trigonal Mn2SiMoC4 in P3m1 was studied in BLYP, where its DOS near EF (about ±0.2 eV) equals 0.584 states/eV per atom, its near-EF spin polarization equals -9.93 % and its largest atomic spin magnetic moment equals 2.252 Bohr magnetons.
Within HISS+SOC, trigonal CdSn2Se2Te in P3m1 (biaxially strained by -1.5% in the (0001) plane) is found to have a DOS near EF (about ±0.2 eV) of 0.018 states/eV per atom, a ΔE vs. the undeformed cell of 3.275 meV atom⁻¹ and a mean biaxial stress (tension positive) of -1.224 GPa.